Compound	Space group	Theory	Remark	Result
monoclinic Li3Nd2HoS6	C2/m	DFT-HSE06	4f levels left out	theoretical band gap 2.71 eV
monoclinic Zn2VIO7	Pc	r2SCAN shifted to the HSE06 gap	-	static refractive index n(0) 2.07; high-frequency dielectric constant 4.27; real refractive index (589 nm) 2.13; optical birefringence (λ → ∞) 0.128; birefringence Δn at 589 nm 0.145; reciprocal dispersive power 23
SrCaMnGaO5	C2	DFT-HSE06	-	theoretical lowest direct bandgap 2.99 eV
monoclinic C4H4Al2Br6N2	P21/c	r2SCAN+rVV10	-	average volume of aluminum atoms by Bader partitioning 5.0 Å³; average volume of carbon atoms by Bader partitioning 10.4 Å³; average volume of nitrogen atoms by Bader partitioning 13.8 Å³; average volume of hydrogen atoms by Bader partitioning 5.6 Å³; average volume of bromine atoms by Bader partitioning 42.1 Å³